{"formula": "aminated (001) surface of monoclinic HfO2 with 3.8 bridging NH2 and 3.8 bridging OH groups per nm²", "case": "C atom (in C5HF6O2; bonded to O and 2 C; one of 2 alike) of reacted hexafluoroacetylacetone (enol) (split into C5HF6O2 (on Hf) and H (on O)), coverage = 0.95/nm2", "xc": "PBEsol ΔSCF on r²SCAN+rVV10 geometries", "remark": "not checked against measurements; the surface is metastable, as it has a lower form; other products may be lower; less sure, as electrons probably drifted into a level that the hole pulls down", "core-level C 1s binding-energy shift (relative to C bonded to O and 2 C in gaseous Hhfac, a mean over 2 such atoms) [eV]": -2.54}
{"formula": "SiO2 on 4H-SiC(1-100)", "case": "C atom (bonded to 4 Si at 1.87 to 1.89 Å; 3.2 Å from the defect's centre; 3.7 Å into the 4H-SiC from the interface) at a C vacancy (charge 0; 5.6 Å into the 4H-SiC from the interface) in a stack", "xc": "HSE06 ΔSCF", "remark": "atoms' shifts narrowly missed their lab check; one small model of the interface", "change in the same atom's C 1s binding energy on introducing the defect [eV]": -0.21}
{"formula": "bare C54-TiSi2(001)", "case": "C atom (bonded to H and 2 C; one of 4 alike) of intact adsorbed benzotriazole, coverage 0.64 per nm²", "xc": "RPBE ΔSCF on r²SCAN+rVV10 geometries", "remark": "not checked against measurements; the thin slab distorts; the surface is metastable, as it has a lower form", "core-level C 1s binding-energy shift (relative to C bonded to H and 2 C in gaseous benzotriazole, a mean over 4 such atoms, after adding the adsorbate-free surface's work function) [eV]": -2.08}
{"formula": "amorphous SiO2 with 4.1 Si-CH3 per nm²", "case": "C atom (in a molecule with no bond to the surface; bonded to H and 2 C; one of 5 alike) of intact adsorbed aniline, coverage 0.69 per nm²", "xc": "r²SCAN ΔSCF on r²SCAN+rVV10 geometries", "remark": "not checked against measurements; one small patch, and a learned potential made the glass", "C 1s core-level shift (CLS) vs. C bonded to H and 2 C in gas-phase aniline, averaged over 5 such atoms [eV]": -1.20, "initial-state part of the C 1s shift (relative to C bonded to H and 2 C in gaseous aniline, a mean over 5 such atoms) [eV]": -0.29, "final-state (screening) part of the C 1s shift (relative to C bonded to H and 2 C in gaseous aniline, a mean over 5 such atoms) [eV]": -0.91}
{"formula": "pristine (0001) facet of β-phase Si3N4", "case": "C atom (bonded to H and 2 C, and to Si of the surface; one of 2 alike) of intact adsorbed pyridine, coverage = 0.67/nm2", "xc": "r²SCAN ΔSCF on r²SCAN+rVV10 geometries", "remark": "not checked against measurements; the surface is metastable, as it has a lower form", "core-level C 1s binding-energy shift (relative to C bonded to H and 2 C in gaseous pyridine, the lower in binding energy of 2 such) [eV]": -1.13, "initial-state part of the C 1s shift (relative to C bonded to H and 2 C in gaseous pyridine, the lower in binding energy of 2 such) [eV]": 0.36, "final-state (screening) part of the C 1s shift (relative to C bonded to H and 2 C in gaseous pyridine, the lower in binding energy of 2 such) [eV]": -1.49}
{"formula": "W(110)-(2×1) with 0.5 ML of O in threefold hollow sites", "case": "C atom (in C2H5Zn; bonded to 2 H, C and Zn) of the adsorbed product of the step ZnEt2 → ZnEt* + Et*, coverage = 0.88/nm2", "xc": "r²SCAN ΔSCF on r²SCAN+rVV10 geometries", "remark": "not checked against measurements; the product may have lower forms", "core-level C 1s binding-energy shift (relative to C bonded to 2 H, C and Zn in gaseous ZnEt2, after adding the adsorbate-free surface's work function) [eV]": -1.23, "initial-state part of the C 1s shift (relative to C bonded to 2 H, C and Zn in gaseous ZnEt2, after adding the adsorbate-free surface's work function) [eV]": 0.77, "final-state (screening) part of the C 1s shift (relative to C bonded to 2 H, C and Zn in gaseous ZnEt2, after adding the adsorbate-free surface's work function) [eV]": -2.00}
{"formula": "Ru(0001) fully covered with fcc-site H", "case": "C atom (bonded to 3 H and C; one of 2 alike) of intact adsorbed SiH3(NEt2), coverage = 0.99/nm2", "xc": "PBEsol ΔSCF on r²SCAN+rVV10 geometries", "remark": "not checked against measurements; the hole is probably overscreened in this small cell", "core-level C 1s binding-energy shift (relative to C bonded to 3 H and C in gaseous SiH3(NEt2), after adding the adsorbate-free surface's work function) [eV]": -0.67}
{"formula": "monoclinic HfO2(001) between Ti3AlC(001) electrodes", "case": "C atom (bonded to 5 Ti at 2.02 to 2.12 Å and 1 La at 2.60 Å; bonded to the added La; 2.1 Å into the electrode from the electrode's outer plane) at La on Ti's site (0.5 Å outside the electrode's outer plane) in a stack", "xc": "LAK ΔSCF on r²SCAN geometries", "remark": "atoms' shifts narrowly missed their lab check; one small model of the interface; atoms move off their sites; the stack's own moments are left out", "change in the same atom's C 1s binding energy on introducing the defect [eV]": -0.19}
{"formula": "GaN (10-10) face with all top gallium sites singly occupied by NH2 and all top nitrogen sites singly occupied by hydrogen", "case": "C atom (in CH5GaN; bonded to 3 H and Ga) of the adsorbed product of the step N-GaMe2* + NH3 → N-GaMe(NH2)* + CH4 (earlier: GaMe3 binds at N-H and loses Me as CH4), coverage = 1.01/nm2", "xc": "r²SCAN ΔSCF on r²SCAN+rVV10 geometries", "remark": "not checked against measurements; the product may have lower forms", "C 1s XPS chemical shift vs. gas-phase Ga(CH3)3 (C bonded to 3 H and Ga) [eV]": -1.42, "initial-state part of the C 1s binding-energy shift relative to C bonded to 3 H and Ga in gas-phase GaMe3 [eV]": -0.01, "ΔE_FS for C 1s relative to C bonded to 3 H and Ga in gaseous GaMe3 [eV]": -1.41}
{"formula": "amorphous InGaZnO4 surface at a coverage of 6.9 OH per nm²", "case": "C atom (in C5H8InO3; bonded to O and 2 C; one of 2 alike) of the adsorbed product of the step O-In(acac)2* + H2O → O-In(OH)(acac)* + Hacac (earlier: In(acac)3 binds at O-H and loses acac as Hacac), coverage = 0.86/nm2", "xc": "r²SCAN ΔSCF on r²SCAN+rVV10 geometries", "remark": "not checked against measurements; one small patch, and a learned potential made the glass; the surface is metastable, as it has a lower form; the product may have lower forms", "core-level C 1s binding-energy shift (relative to C bonded to O and 2 C in gaseous In(acac)3) [eV]": -0.65, "initial-state part of the C 1s shift (relative to C bonded to O and 2 C in gaseous In(acac)3) [eV]": 0.19, "final-state (screening) part of the C 1s shift (relative to C bonded to O and 2 C in gaseous In(acac)3) [eV]": -0.84}
{"formula": "clean Rh(111)", "case": "C atom (in C5H4; bonded to 2 C, and to 3 Rh of the surface) of the adsorbed product of the step C5H5* → C5H4* + H* (earlier: Cp is adsorbed alone), coverage = 1.01/nm2", "xc": "r²SCAN ΔSCF on r²SCAN+rVV10 geometries", "remark": "not checked against measurements; the product may have lower forms", "core-level C 1s binding-energy shift (relative to C bonded to H and 2 C in gaseous CpH, C-C 1.35 to 1.46 Å, after adding the adsorbate-free surface's work function) [eV]": -1.40, "initial-state part of the C 1s shift (relative to C bonded to H and 2 C in gaseous CpH, C-C 1.35 to 1.46 Å, after adding the adsorbate-free surface's work function) [eV]": 2.44, "final-state (screening) part of the C 1s shift (relative to C bonded to H and 2 C in gaseous CpH, C-C 1.35 to 1.46 Å, after adding the adsorbate-free surface's work function) [eV]": -3.84}
{"formula": "bare α-Al2O3(1-102)", "case": "C atom (in C3H9Si; bonded to 3 H and Si; one of 3 alike) of reacted SiMe3Cl (split into C3H9Si (on O) and Cl (on Al)), coverage 0.82 per nm²", "xc": "HSE06 ΔSCF on r²SCAN+rVV10 geometries", "remark": "not checked against measurements; other products may be lower", "C 1s XPS chemical shift vs. C bonded to 3 H and one Si in gas-phase TMCS [eV]": -0.61}
{"formula": "clean Pt(111)", "case": "C atom (in C2H6Ga; bonded to 3 H and Ga; one of 2 alike) of the adsorbed product of the step GaMe3 → GaMe2* + Me*, coverage = 0.94/nm2", "xc": "PBEsol ΔSCF on r²SCAN+rVV10 geometries", "remark": "not checked against measurements; the program warned about the relaxation's electronic state; the product may have lower forms", "work-function-corrected C 1s BE shift (adsorbate-free surface Φ added) relative to C coordinated to 3 H and one Ga in trimethylgallium (TMG) vapor [eV]": -1.22}
{"formula": "bare AlN(10-10)", "case": "C atom (in C2H6N; bonded to 3 H and N; C-N 1.45 Å) of reacted ZrCp(NMe2)3 (split into C9H17N2Zr (on Al and N) and C2H6N (on Al)), coverage 0.59 per nm²", "xc": "PBEsol ΔSCF on r²SCAN+rVV10 geometries", "remark": "not checked against measurements; other products may be lower", "C 1s BE shift vs. C bonded to 3 H and N in ZrCp(NMe2)3(g) [eV]": -0.82}
{"formula": "TaN(100) (cubic, clean, distorted)", "case": "C atom (bonded to 3 H and Pt; C-Pt 2.03 Å) of intact adsorbed Pt(MeCp)Me3, coverage = 0.65/nm2", "xc": "r²SCAN ΔSCF on r²SCAN+rVV10 geometries", "remark": "not checked against measurements; the thin slab distorts; the surface is metastable, as it has a lower form; partly dissociated, with a bond stretched by over 18%; the slab is probably too thin, so it may be 0.4 eV off", "C 1s BE shift (adsorbate-free surface WF added, ref. C bonded to 3 H and Pt in MeCpPtMe3 gas) [eV]": -1.40, "initial-state part of the C 1s shift (relative to C bonded to 3 H and Pt in gaseous Pt(MeCp)Me3, after adding the adsorbate-free surface's work function) [eV]": 0.60, "final-state (screening) part of the C 1s shift (relative to C bonded to 3 H and Pt in gaseous Pt(MeCp)Me3, after adding the adsorbate-free surface's work function) [eV]": -2.00}
{"formula": "clean Cu(110)", "case": "C atom (in C3H9Si; bonded to 3 H and Si; one of 3 alike) of the adsorbed product of the step SiMe3(NMe2) → SiMe3* + NMe2*, coverage = 0.93/nm2", "xc": "PBEsol ΔSCF on r²SCAN+rVV10 geometries", "remark": "not checked against measurements; the product may have lower forms", "core-level C 1s binding-energy shift (relative to C bonded to 3 H and Si in gaseous SiMe3(NMe2), after adding the adsorbate-free surface's work function) [eV]": -1.44}
{"formula": "bare Mo(110)", "case": "C atom (bonded to O and S, and to 2 Mo of the surface) of intact adsorbed COS, coverage 0.89 per nm²", "xc": "RPBE ΔSCF on r²SCAN+rVV10 geometries", "remark": "not checked against measurements; partly dissociated, with a bond stretched by over 18%; at best metastable, as a reacted form is lower", "C 1s BE shift (adsorbate-free surface WF added, ref. C bound to O and S in COS gas) [eV]": -5.73}
{"formula": "hydroxylated monoclinic ZrO2(-111) surface (4.5 bridging OH/nm²)", "case": "C atom (bonded to O and 2 C, and to O of the surface) of intact adsorbed acetone, coverage = 0.75/nm2", "xc": "PBEsol ΔSCF on r²SCAN+rVV10 geometries", "remark": "not checked against measurements; a bond of the surface opens", "core-level C 1s binding-energy shift (relative to C bonded to O and 2 C in gaseous acetone) [eV]": -1.25}
{"formula": "hydroxylated hexagonal La2O3(0001) (10.0 OH/nm²)", "case": "C atom (bonded to H, N and C; one of 2 alike) of intact adsorbed pyridine, coverage = 0.83/nm2", "xc": "HSE06 ΔSCF on r²SCAN+rVV10 geometries", "remark": "not checked against measurements; one of several forms of this termination; the surface is metastable, as it has a lower form; a little less sure, as it converged slowly", "C 1s XPS binding-energy shift relative to C bonded to H, N and C in gaseous C5H5N [eV]": -1.05}
{"formula": "Ir(111) surface with a 1/4 ML (2×2) oxygen overlayer in fcc hollow sites", "case": "C atom (bonded to O and 3 C) of intact adsorbed tBuOH, coverage = 0.98/nm2", "xc": "PBEsol ΔSCF on r²SCAN+rVV10 geometries", "remark": "not checked against measurements", "core-level C 1s binding-energy shift (relative to C bonded to O and 3 C in gaseous tBuOH, after adding the adsorbate-free surface's work function) [eV]": -0.28}
{"formula": "hydroxylated (111) surface of bixbyite-type In2O3 with a bridging OH coverage of 3.4 nm⁻²", "case": "C atom (in C5H5Mg; bonded to H, 2 C and Mg; one of 5 alike) of the adsorbed product of the step O-H* + MgCp2 → O-Mg(C5H5)* + CpH, coverage = 0.56/nm2", "xc": "PBEsol ΔSCF on r²SCAN+rVV10 geometries", "remark": "not checked against measurements; the product may have lower forms", "C 1s XPS chemical shift vs. C bonded to H, 2 C and Mg in gaseous Cp2Mg [eV]": -1.47}
{"formula": "clean TiN(100)", "case": "C atom (bonded to H and 2 C; one of 5 alike) of intact adsorbed aniline, coverage = 0.86/nm2", "xc": "RPBE ΔSCF on r²SCAN+rVV10 geometries", "remark": "not checked against measurements", "core-level C 1s binding-energy shift (relative to C bonded to H and 2 C in gaseous aniline, a mean over 5 such atoms, after adding the adsorbate-free surface's work function) [eV]": -2.10}